First-principles data

We ran RPBE//r2SCAN+rVV10 on the reaction N-H* + Hf(NMe2)4 → N-Hf(NMe2)3* + HNMe2 (first ligand exchange) on beta-Si3N4 (0001) surface, 6.0 NH2/nm² + 6.0 NH/nm² (1.50 nm² supercell) (remark: r2SCAN+rVV10 missed its lab check on barriers) and found that its activation barrier (from the adsorbed state) is 1.36 eV, its transition-state energy (relative to the separated reactants) is 1.95 eV, its reverse barrier (from the adsorbed products) is 0.39 eV and its overall barrier (largest rise from any state to a later one, desorption included) is 1.95 eV.
We ran rev-vdW-DF2//r2SCAN+rVV10 on the reaction PH3(g) → PH2* + H* (dissociative adsorption; PH2 goes to the Ga atom and H to the As atom) at two bonded surface atoms (bare Ga and bare As) on clean GaAs(110) (1.35 nm² cell) (remark: r2SCAN+rVV10 missed its lab check on barriers) and found that its activation barrier (from the adsorbed state) is 1.35 eV, its transition-state energy (relative to the separated reactants) is 0.69 eV and its reverse barrier is 1.10 eV.
When the etch step *HfBr + HBr(g) → *HfBr-Br + H (on 1 O) (HBr splitting its H-Br bond; once the site has reacted with 1 HBr) on clean monoclinic HfO2(-111) surface (1.31 nm² supercell) is calculated with RPBE//r2SCAN+rVV10 (remark: not checked against measurements; the saddle may be that of another motion), the activation barrier (from an intermediate) is 0.37 eV and the transition-state energy (relative to the separated reactants) is 0.12 eV.
When the etch step (*Si)2(*SiCl)Si• + NF3(g) → (*Si)2(*SiCl)SiF + NF2(g) (the dangling bond taking F from NF3) on (100) silicon with a 2×1 dimer reconstruction and every dimer atom singly Cl-terminated (cell area 1.18 nm²) is calculated with r2SCAN+rVV10 (remark: this method missed its lab check on barriers; semilocal DFT tends to lower or remove radicals' barriers), the activation barrier (from the adsorbed state) is 0.12 eV, the transition-state energy (relative to the separated reactants) is -0.06 eV, the reverse barrier (from the adsorbed products) is 3.28 eV and the overall barrier (largest rise from any state to a later one, desorption included) is 0.15 eV.
When the etch step (*NH)(*O)2SiF + HCl(g) → (*O)2SiClF···*NH2 (HCl adding across the Si-N back bond; NH in place of one of the site's O neighbours) on α-cristobalite SiO2(101) with a single-silanol density of 4.9 × 10^14 cm⁻² (1.63 nm² supercell) is calculated with rev-vdW-DF2//r2SCAN+rVV10 (remark: r2SCAN+rVV10 missed its lab check on barriers), the activation barrier (from the adsorbed state) is 0.70 eV, the transition-state energy (relative to the separated reactants) is 0.38 eV and the reverse barrier is 0.09 eV.
We ran r2SCAN+rVV10 on the reaction O-H* + SiH3Me → O-SiH2Me* + H2 (SiH3Me = methylsilane) on amorphous Al2O3 with 7.2 OH per nm² (1.11 nm² cell) (remark: this method missed its lab check on barriers; a higher saddle may lie on the way; includes a surface proton's move; one patch of a glass that a learned potential made; other bonds change too; the slab has a lower form) and found that its activation barrier (from the adsorbed state) is 0.71 eV.
We ran RPBE//r2SCAN+rVV10 on the reaction Hf(NMe2)4 → Hf(NMe2)3* + NMe2* (dissociative adsorption) on bare hexagonal La2O3(0001) (1.20 nm² cell) (remark: r2SCAN+rVV10 missed its lab check on barriers; the saddle may be that of another motion) and found that its activation barrier (from the adsorbed state) is 0.56 eV, its transition-state energy (relative to the separated reactants) is 1.06 eV, its reverse barrier is 0.11 eV and its overall barrier (largest rise from any state to a later one) is 1.06 eV.
When the ligand transfer F* + AlCl(CH3)2 → CH3* + AlFCl(CH3), which hands CH3 to a top Li atom (originally bonded to 5 F) on LiF(100) (1.18 nm² cell) is calculated with ωB97M-V//r2SCAN+rVV10 (remark: r2SCAN+rVV10 missed its lab check on barriers; a higher saddle may lie on the way; a lower path may exist), the activation barrier (from the adsorbed state) is 2.07 eV, the transition-state energy (relative to the separated reactants) is 0.69 eV, the reverse barrier (from the adsorbed products) is 0.65 eV and the overall barrier (largest rise from any state to a later one, desorption included) is 3.00 eV.
When the etch step CH2F2(g) → CH2F (on 1 O and 1 Ti) + F (on 1 Ti) (CH2F2 breaking its C-F bond) on clean rutile TiO2(110) surface (1.15 nm² supercell) is calculated with rev-vdW-DF2//r2SCAN+rVV10 (remark: not checked against measurements; sensitive to the slab's thickness), the activation barrier (from the adsorbed state) is 1.43 eV, the transition-state energy (relative to the separated reactants) is 0.82 eV, the reverse barrier is 2.59 eV and the overall barrier (largest rise from any state to a later one) is 1.43 eV.
We ran ωB97M-V//r2SCAN+rVV10 on the reaction CH3(g) + H* → CH4(g) (abstraction by a radical) at a surface Si atom on hydrogen-covered 4H-SiC(11-20) (1.07 nm² supercell) (remark: r2SCAN+rVV10 missed its lab check on barriers) and found that its activation barrier (from the adsorbed state) is 0.35 eV, its transition-state energy (relative to the separated reactants) is 0.19 eV, its reverse barrier (from the adsorbed products) is 1.05 eV and its overall barrier (largest rise from any state to a later one, desorption included) is 0.35 eV.
We ran RPBE//r2SCAN+rVV10 on the etch step *Ru + *O → RuO(g) (the Ru is an adatom, and takes O from the terrace) on Ru(0001) + 1.0 O nm⁻² (terrace) (1.01 nm² supercell) (remark: not checked against measurements; its electronic state is in doubt) and found that its activation barrier is 0.31 eV and its reverse barrier (from the adsorbed products) is 0.11 eV.
When the etch step *MoF + *F → MoF2(g) (the Mo is an adatom, and takes F from the terrace) on Mo(110) with 0.9 F per nm² on its terrace (1.12 nm² cell) is calculated with r2SCAN+rVV10 (remark: not checked against measurements; a higher saddle may lie on the way), the activation barrier is 0.67 eV and the reverse barrier (from the adsorbed products) is 0.24 eV.